{"compound": "dinickel orthosilicate", "space_group": "Fd-3m", "method": "r²SCAN+U", "elastic shear modulus [GPa]": 110, "tensile modulus [GPa]": 283, "experiment": "shear modulus = 106 GPa (spinel, single crystal, 298 K)"}
{"compound": "PbZnF₆", "space_group": "R-3", "method": "r2SCAN", "elastic shear modulus [GPa]": 24, "tensile modulus [GPa]": 54}
{"compound": "YWN₃", "space_group": "C2/c", "method": "r2SCAN", "elastic shear modulus [GPa]": 48, "tensile modulus [GPa]": 117}
{"compound": "Sc₃GaO", "space_group": "Pm-3m", "method": "PBEsol", "elastic shear modulus [GPa]": 75, "tensile modulus [GPa]": 185}
{"compound": "NiAs-type nickel monoselenide", "method": "r2SCAN", "elastic shear modulus [GPa]": 42, "tensile modulus [GPa]": 110}
{"compound": "SnW₂O₈", "space_group": "C2/c", "method": "r²SCAN+U", "elastic shear modulus [GPa]": 51, "tensile modulus [GPa]": 127}
{"compound": "SrHg₄Cd", "space_group": "P-6", "method": "r2SCAN", "elastic shear modulus [GPa]": 7, "tensile modulus [GPa]": 20}
{"compound": "BaNb6S8", "space_group": "P-6", "method": "PBEsol", "elastic shear modulus [GPa]": 65, "tensile modulus [GPa]": 166}
{"compound": "ScNb2", "space_group": "P-3m1", "method": "r2SCAN", "elastic shear modulus [GPa]": 41, "tensile modulus [GPa]": 109}
{"compound": "LaCu3Ga4O12", "space_group": "Im-3", "method": "r²SCAN+U", "elastic shear modulus [GPa]": 113, "tensile modulus [GPa]": 288}
{"compound": "Pd₅Cu₂In₂", "space_group": "P4₂/mnm", "method": "r2SCAN", "elastic shear modulus [GPa]": 47, "tensile modulus [GPa]": 128}
{"compound": "germanium(IV) oxide", "space_group": "Pbcn", "method": "r2SCAN", "elastic shear modulus [GPa]": 153, "tensile modulus [GPa]": 381, "experiment": "GeO2 (amorphous): Young's modulus = 43 GPa; GeO2 (amorphous, vitreous): shear modulus = 18.1 GPa (298 K)"}
{"compound": "CsAgCuTaTe₄", "space_group": "Ama2", "method": "r2SCAN", "elastic shear modulus [GPa]": 6, "tensile modulus [GPa]": 17}
{"compound": "Na3NbO4", "space_group": "P2/c", "method": "r²SCAN+rVV10", "elastic shear modulus [GPa]": 53, "tensile modulus [GPa]": 132}
{"compound": "Ba₆SrBi₃F₈", "space_group": "Pbam", "method": "r²SCAN+rVV10", "elastic shear modulus [GPa]": 22, "tensile modulus [GPa]": 56}
{"compound": "WFeSi", "space_group": "F-43m", "method": "r²SCAN+rVV10", "elastic shear modulus [GPa]": 138, "tensile modulus [GPa]": 351}